Simulation summary

gaseous Si(OEt)4, name: tetraethoxysilane (TEOS) | G0W0@ωB97X-D3(BJ)//ωB97X-D3(BJ) (remark: not checked against measurements) | IE of occupied level 17, numbered from the top with degenerate levels merged: 20.4 eV | IE of occupied level 18, numbered from the top with degenerate levels merged: 21.0 eV | IE of occupied level 19, numbered from the top with degenerate levels merged: 24.1 eV | IE of occupied level 20, numbered from the top with degenerate levels merged: 30.8 eV | IE of occupied level 21, numbered from the top with degenerate levels merged: 31.8 eV